First-principles data

We ran MN12-L on Ag3Ta in P4/mmm and found that its near-Fermi-level density of states (DOS, window half-width ≈ 0.4 eV) is 0.562 states/eV per atom.
When Va_Hf[0] (next to 6 C) in AlHf3CN in P-3m1 (48-atom supercell) is calculated with PBEsol, the near-Fermi-level density of states (DOS, window half-width ≈ 0.4 eV) is 0.379 states/eV per atom.
We ran r2SCAN on AuPd2Sr3Ba in R3m and found that its near-Fermi-level density of states (DOS, window half-width ≈ 0.4 eV) is 0.586 states/eV per atom and its ΔH_mix relative to Sr4Pd2Au (R-3m) and Ba4Pd2Au (R-3m) is 10.14 meV/atom.
We ran r2SCAN on Rh3Mn3ScP4 in P-6m2 and found that its near-Fermi-level density of states (DOS, window half-width ≈ 0.4 eV) is 0.504 states/eV per atom, its electron spin polarization in an energy window around E_F is -14.74 % and its largest atomic spin magnetic moment is 2.417 μB.
When N substituting for C (site 3 of 7) in Hf4Nb2TiC7 in Imm2 (1 in 14) is calculated with TM, the near-Fermi-level density of states (DOS, window half-width ≈ 0.4 eV) is 0.250 states/eV per atom.
When Zr3GaN in Cmcm is calculated with EV93, the near-Fermi-level density of states (DOS, window half-width ≈ 0.4 eV) is 0.588 states/eV per atom.
When Ti substituting for V (site 2 of 2) in V4InC2As in P-6m2 (1 in 16) is calculated with LDA, the near-Fermi-level density of states (DOS, window half-width ≈ 0.4 eV) is 0.625 states/eV per atom.
We ran PBEsol on Ga_Sn[0] in SnGaAg2Se4 in I-4 (40-atom supercell) and found that its near-Fermi-level density of states (DOS, window half-width ≈ 0.4 eV) is 0.251 states/eV per atom.